{"formula": "ZrSi2", "sg": "Cmcm, No. 63", "case": "Ca-on-Si substitution, most stable of the symmetry-inequivalent sites", "xc": "r²SCAN", "Bader charge of Ca [e]": 1.20, "magnetic moment of Ca [μB]": 0, "relaxation volume [Å³]": 15.1, "shortest Ca-Si distance [Å]": 2.78, "shortest Ca-Zr distance [Å]": 2.98}